Simulation summary

According to PBEsol, a neutral vacant I site (Va_I) in Tb2Co2I (No. 194) (supercell of 30 atoms) has a N(E) within ~0.4 eV of EF of 3.298 states/eV per atom, a spin polarization near EF of -75.66 %, a total spin moment ms of the cell of 75 μ_B and a maximum local spin moment of 5.867 μ_B.
According to r²SCAN+rVV10, NiPSe3 (No. 12) (remark: not the ground state) has a formation enthalpy of -0.27 eV/atom.
At the PBEsol level, a (1 1 1)-oriented surface of AuCu3-type UAl3 (4.9 Å slab) (remark: not the ground state) shows a magnetic moment of 0.68 μB/atom.
At the PBEsol level, Co substituting for Ni (Co_Ni) in Ba3CaNi (No. 166) (1 of 7 replaced) shows a N(E) within ~0.4 eV of EF of 0.918 states/eV per atom.
At the r²SCAN level, Ta substituting for Sc in LaSc2Ga2 (I4/mmm) (1 in 10) shows a lattice constant a of 4.407 Å, a unit-cell parameter c of 12.28 Å, an average of the 8 shortest interatomic distances from the doping site of 2.902 Å and a change in average atomic volume of -1.517 %.
At the LDA level, a (1 0 1)-oriented surface of Sc3Ir2Zn (No. 123) (12.1 Å slab) shows a N(E) within ~0.2 eV of EF of 0.708 states/eV per atom.
At the r²SCAN level, Pb substituting for In (Pb_In) (site 1 of 3) in In5GaSb6 (No. 25) (1 of 20 replaced) (remark: doubtful) shows a substitution energy E_sub of 0.87 eV.
At the HSE06 level, a (11-20)-oriented surface of ordered Mg0.25Cd0.75Se0.25Te0.75 (No. 156) (11.3 Å slab) shows an IP of 5.98 eV.
According to PET-OMat-S (machine-learned potential), Ag2Cu2In (No. 166) has a K0 of 81 GPa.
At the r²SCANh level, a neutral vacant K site (Va_K) (10-fold site) in K5AuO2Te (No. 123) (supercell of 36 atoms) shows a computed HOMO-LUMO energy gap ΔEHL of 0.000 eV, a total spin moment ms of the cell of 1 μ_B and a maximum local spin moment of 0.121 μ_B.
According to vdW-DF3-opt1, a neutral Pd-on-Ti antisite (Pd_Ti) in Ti4PdS8 (No. 119) (pure-element reservoirs, 26-atom supercell) has an E_form of 3.48 eV.
According to HSE06, As substituting for Se in Cd6SSe2Te3 (Pmm2) (1 in 4) has a computed largest Eg near the Fermi energy of 1.017 eV and a computed HOMO-LUMO energy gap ΔEHL of 0.000 eV.
According to r²SCAN, a (0001) slab of NbNi3 (ca. 13 Å thick, outermost niobium exchanged for titanium) has a N(E) within ~0.2 eV of EF of 0.395 states/eV per atom.
According to GAM, RuCo (No. 166) has a N(E) within ~0.4 eV of EF of 1.398 states/eV per atom, a spin polarization near EF of -25.57 % and a maximum local spin moment of 1.946 μ_B.
At the r²SCAN level, a (1 0 1)-oriented surface of FeIr3Ga2 (No. 123) (11.4 Å slab) shows a N(E) within ~0.2 eV of EF of 0.398 states/eV per atom, a spin polarization near EF of -14.00 % and a maximum local spin moment of 3.355 μ_B.
According to OFR2, Cu substituting for Al (Cu_Al) in full-Heusler Co2FeAl (1 of 8 replaced) has a N(E) within ~0.4 eV of EF of 0.410 states/eV per atom, a spin polarization near EF of 9.00 %, a total spin moment ms of the cell of 38.56 μ_B and a maximum local spin moment of 2.714 μ_B.